Q: What does PBEsol give for an Y dopant on a Ba site (Y_Ba) (8-fold site) in Ba6Ni5O15 [R32, no. 155] (1-in-6 replacement)?
A: The cell spin magnetic moment is 5 μ_B and the max. atomic spin moment m_s is 1.699 μ_B.

Task: estimate the r2SCAN result for the (101) surface of Cs2TeI4 [I4/mmm] (6.4 Å film).
Answer: surface energy σ 0.1 J/m2

Q: What does WC give for a (11-20)-oriented surface of SrMgZn2Si2 [P-3m1, no. 164] (6.3-Å-thick slab)?
A: The work function is 4.0 eV.

Task: estimate the r2SCAN result for a neutral Nb-on-Ti antisite (site 3 of 3) in Ti3NbAl2C2 [P3m1] (32-atom cell).
Answer: average outward breathing displacement of the defect's nearest neighbours 0.016 Å and maximum host-atom displacement 0.029 Å

Q: What does r2SCAN+rVV10 give for a (11-20)-oriented surface of Ru2PtNiAl4 [R-3m, no. 166] (4.2-Å-thick slab)?
A: The work function is 4.9 eV.

Task: estimate the PET-OMat-S (machine-learned potential) result for NbW6CN6 [P3m1].
Answer: elastic stiffness c44 102.9 GPa and isotropic Poisson ratio (VRH) 0.314

Task: estimate the HSE06 result for a neutral Ge vacancy in Nb2Ge [I4/mcm] (24-atom cell, Nb-rich) (remark: doubtful: it includes the strain energy of another functional's geometry).
Answer: energy of formation 1.8 eV

Task: estimate the HSE06 result for Mg3Au2In2Ge2 [Cm, no. 8].
Answer: DOS within ~0.4 eV of E_F 0.260 states/eV per atom